Computed values

HSE06 run on polar orthorhombic HfO2 (Pca21, orthorhombic), hafnium-site tantalum (Ta_Hf), -1 charge state, S = 1, near-C1 symmetry (remark: the electron may be partly the host's own) finished: summed spin population Σρ(Hf) = 0.16 electrons, summed spin population Σρ(O) = 0.50 electrons, summed spin population Σρ(Ta) = 1.34 electrons
PBEsol on HSE06 geometries run on HfZrO4 (Pc), Pt on Hf's site, polar orthorhombic phase, Hf and Zr in alternate (001) planes, charge +1, spin 1/2, about C1 symmetry finished: summed spin population Σρ(Hf) = 0.00 electrons, summed spin population Σρ(O) = 0.67 electrons, summed spin population Σρ(Pt) = 0.33 electrons, summed spin population Σρ(Zr) = 0.00 electrons